Computed values

When the splitting of surface-bound HI into hydrogen and iodine adatoms on the (0001) face of ruthenium already carrying 9.8 CO per square nanometer (1.02 nm² cell) is calculated with harmonic transition-state theory on r²SCAN+rVV10//rev-vdW-DF2 (remark: the same calculation in rev-vdW-DF2 missed its lab check on clean surfaces' barriers; the saddle is mainly another motion than the bond's breaking), the log10(k_f/s⁻¹) at 200 °C is 12.6, the log10(k_f/s⁻¹) at 300 °C is 12.6, the log10(k_f/s⁻¹) at 400 °C is 12.7 and the log10 of the reverse rate constant in s⁻¹ at 300 °C, per site at unit coverages is -2.6.
When the reaction Ti(N(CH3)2)2Cl2* → Ti(N(CH3)2)Cl2* + N(CH3)2* on Al-terminated Al3Ti(110) precovered with 7.1 CH3 per nm² (1.4 nm² cell) is calculated with harmonic transition-state theory on rev-vdW-DF2 (remark: this method missed its lab check on clean surfaces' barriers; an adsorbed state may be short-lived; the layer has a lower arrangement that the search missed; the layer rearranges into a higher form than its reference, and a lower one may exist; the search may have missed a lower arrangement of the layer; the layer is metastable; only an estimate, as no saddle converged; may be too fast, as any rise to the separated fragments isn't counted), the log10(k_f/s⁻¹) at 200 °C is -23.1, the log10(k_f/s⁻¹) at 300 °C is -17.4 and the log10(k_f/s⁻¹) at 400 °C is -13.4.
We ran harmonic transition-state theory on r²SCAN+rVV10//rev-vdW-DF2 on the reaction Rh(Cp)* → Rh(cyclo[CCHCHCHCH])* + H* on Al/Rh-terminated RhAl(110) precovered with 2.0 Al(CH3) per nm² (1.01 nm² cell) (remark: the same calculation in rev-vdW-DF2 missed its lab check on clean surfaces' barriers) and found that its log10(k_f/s⁻¹) at 200 °C is 2.2, its log10(k_f/s⁻¹) at 300 °C is 4.1 and its log10(k_f/s⁻¹) at 400 °C is 5.4.
We ran harmonic transition-state theory on rev-vdW-DF2 on the reaction HfCp2Cl2* + H* → HfCp2Cl* + HCl* on Hf/N-terminated HfN(100) (remark: this method missed its lab check on barriers; only an estimate, as no saddle converged; a reactant or product has no intact minimum) and found that its log10 of the forward rate coefficient in s⁻¹ per surface site at 200 °C, for unit coverages of the reactants is -11.4, its log10 of the forward rate coefficient in s⁻¹ per surface site at 300 °C, for unit coverages of the reactants is -7.3 and its log10 of the forward rate coefficient in s⁻¹ per surface site at 400 °C, for unit coverages of the reactants is -4.4.
We ran harmonic transition-state theory on r²SCAN+rVV10//rev-vdW-DF2 on the reaction SiH₂Cl₂* → SiH₂Cl* + Cl* on Ru/Si-terminated CsCl-type RuSi(110) with 16.5 Ru per nm² preadsorbed (0.97 nm² cell) (remark: the same calculation in rev-vdW-DF2 missed its lab check on clean surfaces' barriers; the program warned about an electronic state; an adsorbed state may be short-lived; it may split as it lands; the surface itself rearranges; a lower path, on which other bonds change too, may exist; the path may rise further; only an estimate, as no saddle converged) and found that its log10(k_f/s⁻¹) at 200 °C is 6.6, its log10(k_f/s⁻¹) at 300 °C is 7.7 and its log10(k_f/s⁻¹) at 400 °C is 8.5.
When the dissociation of adsorbed PF₃ into adsorbed PF₂ and F on Mo/Si-terminated tetragonal MoSi₂(110) is calculated with harmonic transition-state theory on rev-vdW-DF2 (remark: this method missed its lab check on barriers), the log10(k_f/s⁻¹) at 200 °C is 4.6, the log10(k_f/s⁻¹) at 300 °C is 6.0, the log10(k_f/s⁻¹) at 400 °C is 6.9, the log10 of the reverse rate constant in s⁻¹ at 300 °C, per site at unit coverages is 8.0 and the reactive sticking coefficient at 300 °C (log10) is 0.0.
We ran harmonic transition-state theory on r²SCAN+rVV10//rev-vdW-DF2 on the reaction Ir(Cp)* → Ir* + (Cp)* on Ir(111) precovered with 3.9 N per nm² (1.03 nm² cell) (remark: the same calculation in rev-vdW-DF2 missed its lab check on clean surfaces' barriers; DFT didn't follow the whole path) and found that its log10(k_f/s⁻¹) at 200 °C is -6.8, its log10(k_f/s⁻¹) at 300 °C is -3.6, its log10(k_f/s⁻¹) at 400 °C is -1.4 and its log10 of the reverse rate constant in s⁻¹ at 300 °C, per site at unit coverages is 9.5.
We ran harmonic transition-state theory on r²SCAN+rVV10//rev-vdW-DF2 on the reaction Mo((CH3)3CN)2(N(CH3)2)2* → Mo((CH3)3CN)2(CH3NCH2)(N(CH3)2)* + H* on Mo(321) precovered with 1.8 (CH3)3CN per nm² (1.67 nm² cell) (remark: the same calculation in rev-vdW-DF2 missed its lab check on clean surfaces' barriers; it may split as it lands; may be too fast, as any rise to the separated fragments isn't counted) and found that its log10(k_f/s⁻¹) at 200 °C is 10.1, its log10(k_f/s⁻¹) at 300 °C is 10.4 and its log10(k_f/s⁻¹) at 400 °C is 10.7.
We ran harmonic transition-state theory on optB88-vdW//rev-vdW-DF2 on the reaction Hacac* → acac* + H* on Al-terminated Ni2Al3(10-11) (Hacac: acetylacetone (enol), acac: acetylacetonate) (remark: the same calculation in rev-vdW-DF2 missed its lab check on barriers) and found that its log10(k_f/s⁻¹) at 200 °C is 2.9, its log10(k_f/s⁻¹) at 300 °C is 4.7, its log10(k_f/s⁻¹) at 400 °C is 6.0, its log10 of the reverse rate constant in s⁻¹ at 300 °C, per site at unit coverages is -4.7 and its reactive sticking coefficient at 300 °C (log10) is 0.0.
When the reaction Al(dmap)* → Al* + dmap* on Al-terminated θ-CuAl2(001) precovered with 2.7 dmap per nm² (1.83 nm² cell, dmap: 1-dimethylamino-2-propoxide) is calculated with harmonic transition-state theory on RPBE//rev-vdW-DF2 (remark: the surface itself rearranges; the layer rearranges into a higher form than its reference, and a lower one may exist; the search may have missed a lower arrangement of the layer; only an estimate, as no saddle converged; may be too fast, as any rise to the separated fragments isn't counted), the log10(k_f/s⁻¹) at 200 °C is -9.6, the log10(k_f/s⁻¹) at 300 °C is -6.2 and the log10(k_f/s⁻¹) at 400 °C is -3.8.
We ran harmonic transition-state theory on rev-vdW-DF2 on *MoF₅ + *SiI₃ → *MoF₄ + *SiFI₃ on Si-terminated Mo₅Si₃(110) (remark: this method missed its lab check on barriers) and found that its log10 of the forward rate coefficient in s⁻¹ per surface site at 200 °C, for unit coverages of the reactants is 3.1, its log10 of the forward rate coefficient in s⁻¹ per surface site at 300 °C, for unit coverages of the reactants is 5.0 and its log10 of the forward rate coefficient in s⁻¹ per surface site at 400 °C, for unit coverages of the reactants is 6.4.
When CO loss from adsorbed Rh(hfac)(CO)₂, Rh(hfac)(CO)₂* → Rh(hfac)(CO)* + CO*, on Rh(111) at an Al precoverage of 11.4 nm⁻² (1.57 nm² cell, hfac: hexafluoroacetylacetonate) is calculated with harmonic transition-state theory on rev-vdW-DF2 (remark: this method missed its lab check on clean surfaces' barriers; the surface itself rearranges; it may split as it lands; the layer has a lower arrangement that the search missed; the search may have missed a lower arrangement of the layer; may be too fast, as any rise to the separated fragments isn't counted), the log10(k_f/s⁻¹) at 200 °C is 6.6, the log10(k_f/s⁻¹) at 300 °C is 7.6 and the log10(k_f/s⁻¹) at 400 °C is 8.4.
When the reaction Si2H6* → 2 SiH3* on Si-terminated IrSi(011) (axes b < a < c) precovered with 5.1 F per nm² (1.57 nm² cell) is calculated with harmonic transition-state theory on RPBE//rev-vdW-DF2 (remark: an adsorbed state may be short-lived; it may split as it lands; only an estimate, as no saddle converged; further bonds break past the saddle; the reactant is unbound in this method, so this means little), the log10(k_f/s⁻¹) at 200 °C is 7.5, the log10(k_f/s⁻¹) at 300 °C is 8.4 and the log10(k_f/s⁻¹) at 400 °C is 9.1.
We ran harmonic transition-state theory on RPBE//rev-vdW-DF2 on the reaction AlH(CH3)2* → AlH(CH3)* + CH3* on Al-terminated RuAl(100) precovered with 5.6 Cl per nm² (1.07 nm² cell) (remark: the barrier may be too high, as the path starts above the reactants' lowest state; the search may have missed a lower arrangement of the layer; no saddle was found on the path) and found that its log10(k_f/s⁻¹) at 200 °C is 6.0, its log10(k_f/s⁻¹) at 300 °C is 7.5, its log10(k_f/s⁻¹) at 400 °C is 8.5, its log10 of the reverse rate constant in s⁻¹ at 300 °C, per site at unit coverages is 5.5 and its decadic logarithm of the reactive sticking coefficient at 300 °C in the absence of blocking by the layer is -4.4.
We ran harmonic transition-state theory on optB88-vdW//rev-vdW-DF2 on CH₂CHNCH₂(ads) → CH₂CHNCH(ads) + H(ads) on Al-terminated NiAl(100) (remark: the same calculation in rev-vdW-DF2 missed its lab check on barriers) and found that its log10(k_f/s⁻¹) at 200 °C is 4.4, its log10(k_f/s⁻¹) at 300 °C is 5.9, its log10(k_f/s⁻¹) at 400 °C is 7.0, its log10 of the reverse rate constant in s⁻¹ at 300 °C, per site at unit coverages is 7.3 and its reactive sticking coefficient at 300 °C (log10) is 0.0.
When the carbon-depositing step CH₃C(C)O* → CH₃CO* + C* on the (111) face of platinum is calculated with harmonic transition-state theory on optB88-vdW//rev-vdW-DF2 (remark: the same calculation in rev-vdW-DF2 missed its lab check on barriers), the log10(k_f/s⁻¹) at 200 °C is 1.6, the log10(k_f/s⁻¹) at 300 °C is 3.5, the log10(k_f/s⁻¹) at 400 °C is 4.9 and the log10 of the reverse rate constant in s⁻¹ at 300 °C, per site at unit coverages is 4.6.
We ran harmonic transition-state theory on optB88-vdW//rev-vdW-DF2 on the reaction Ti(CH3)2Cp2* + H* → Ti(CH3)Cp2* + CH4* on Si-terminated C54-TiSi2(111) precovered with 13.2 H per nm² (1.82 nm² cell) (remark: the same calculation in rev-vdW-DF2 missed its lab check on clean surfaces' barriers; the surface itself rearranges; the layer rearranges into a lower form than its reference; the layer has a lower arrangement that the search missed; the search may have missed a lower arrangement of the layer; may include a further rebuilding of the surface; only an estimate, as no saddle converged; may be too fast, as any rise to the separated fragments isn't counted) and found that its log10 of the forward rate coefficient in s⁻¹ per surface site at 200 °C, for unit coverages of the reactants is 0.4, its log10 of the forward rate coefficient in s⁻¹ per surface site at 300 °C, for unit coverages of the reactants is 2.6 and its log10 of the forward rate coefficient in s⁻¹ per surface site at 400 °C, for unit coverages of the reactants is 4.1.
We ran harmonic transition-state theory on r²SCAN+rVV10//rev-vdW-DF2 on the reaction SiH* → H* + Si* on Si/Ti-terminated Ti5Si3(0001) (remark: the same calculation in rev-vdW-DF2 missed its lab check on barriers; run without spin, with rev-vdW-DF2's change with spin added; the program warned about an electronic state; the barrier may be too low, as DFT didn't follow the whole path) and found that its log10(k_f/s⁻¹) at 200 °C is 10.7, its log10(k_f/s⁻¹) at 300 °C is 11.1, its log10(k_f/s⁻¹) at 400 °C is 11.4 and its log10 of the reverse rate constant in s⁻¹ at 300 °C, per site at unit coverages is 2.8.
When the reaction WOCl4* → WCl4* + O* on Si-terminated tetragonal WSi2(112) precovered with 3.2 N(CH3)2 per nm² (1.24 nm² cell) is calculated with harmonic transition-state theory on rev-vdW-DF2 (remark: this method missed its lab check on clean surfaces' barriers; the barrier may be far too high, as the path may not begin at the reactant's lowest pose; the surface itself rearranges; the path may rise further; only an estimate, as no saddle converged; may be too fast, as any rise to the separated fragments isn't counted), the log10(k_f/s⁻¹) at 200 °C is -3.4, the log10(k_f/s⁻¹) at 300 °C is -0.5 and the log10(k_f/s⁻¹) at 400 °C is 1.5.
When Cl transfer to the surface (Al(CH₃)₂Cl* → Al(CH₃)₂* + Cl*) on the Al-terminated Al₃Ta(110) slab with a preadsorbed Br layer of 7.2 atoms nm⁻² (1.4 nm² cell) is calculated with harmonic transition-state theory on rev-vdW-DF2 (remark: this method missed its lab check on clean surfaces' barriers; the surface itself rearranges; the layer rearranges into a lower form than its reference; the layer has a lower arrangement that the search missed; counts from the reactant's rearranged layer; may include a further rebuilding of the surface; may be too fast, as any rise to the separated fragments isn't counted), the log10(k_f/s⁻¹) at 200 °C is 6.4, the log10(k_f/s⁻¹) at 300 °C is 7.5 and the log10(k_f/s⁻¹) at 400 °C is 8.3.
We ran harmonic transition-state theory on rev-vdW-DF2 on the reaction ScBr3* + Si* → ScBr2* + SiBr* on Sc/Si-terminated ScSi(010) (axes c < a < b) (remark: this method missed its lab check on barriers) and found that its log10 of the forward rate coefficient in s⁻¹ per surface site at 200 °C, for unit coverages of the reactants is -5.4, its log10 of the forward rate coefficient in s⁻¹ per surface site at 300 °C, for unit coverages of the reactants is -2.2 and its log10 of the forward rate coefficient in s⁻¹ per surface site at 400 °C, for unit coverages of the reactants is 0.0.
We ran harmonic transition-state theory on rev-vdW-DF2 on the reaction AlH2(iPr-amd)* → AlH2* + iPr-amd* on Al/Cu-terminated η2-CuAl(001) (axes b < c < a) (iPr-amd: N,N'-diisopropylacetamidinate) (remark: this method missed its lab check on barriers; the barrier may be too low, as DFT didn't follow the whole path) and found that its log10(k_f/s⁻¹) at 200 °C is 4.3, its log10(k_f/s⁻¹) at 300 °C is 5.8, its log10(k_f/s⁻¹) at 400 °C is 6.8, its log10 of the reverse rate constant in s⁻¹ at 300 °C, per site at unit coverages is 5.1 and its reactive sticking coefficient at 300 °C (log10) is 0.0.
We ran harmonic transition-state theory on r²SCAN+rVV10//rev-vdW-DF2 on cyclo[C(CH₃)N(CH₃)SiHN(CH₃)]* → cyclo[C(CH₃)N(CH₃)SiN(CH₃)]* + H* on Ni(111) (remark: the same calculation in rev-vdW-DF2 missed its lab check on barriers; the barrier may be far too high, as the top wasn't joined to the reactant; no saddle, as the path falls straight to the products) and found that its log10(k_f/s⁻¹) at 200 °C is 9.2, its log10(k_f/s⁻¹) at 300 °C is 9.6, its log10(k_f/s⁻¹) at 400 °C is 10.0 and its log10 of the reverse rate constant in s⁻¹ at 300 °C, per site at unit coverages is 5.8.
When the reaction NiCp(NO)* → Ni(cyclo[CCHCHCHCH])(NO)* + H* on Ni/Si-terminated NiSi(111) precovered with 1.9 (Cp) per nm² (1.54 nm² cell) is calculated with harmonic transition-state theory on r²SCAN+rVV10//rev-vdW-DF2 (remark: the same calculation in rev-vdW-DF2 missed its lab check on clean surfaces' barriers; may be too fast, as any rise to the separated fragments isn't counted), the log10(k_f/s⁻¹) at 200 °C is -1.2, the log10(k_f/s⁻¹) at 300 °C is 1.2, the log10(k_f/s⁻¹) at 400 °C is 3.0 and the decadic logarithm of the reactive sticking coefficient at 300 °C in the absence of blocking by the layer is 0.0.